First-principles data

We ran DFT (LDA) on CuAu-I-type GaAs0.5Sb0.5 and found that its calculated gap between filled and empty levels is 0.000 eV. We ran PBEsol+D3 on a cesium-on-rubidium substitution in As3 Rb1 Zn4 (No. 123) (on 1 of 4 sublattice sites) (remark: doubtful: it includes the strain energy of another functional's geometry) and found that its substitution energy is -0.17 eV.